CsHgF4 (C2/c)
functional: r2SCAN
nearest neighbours (Hg–F): 2.04 Å
nearest neighbours (Cs–F): 2.95 Å

BaPdAl (P4/nmm)
functional: r2SCAN+rVV10
states at the Fermi level: 0.62 per eV per atom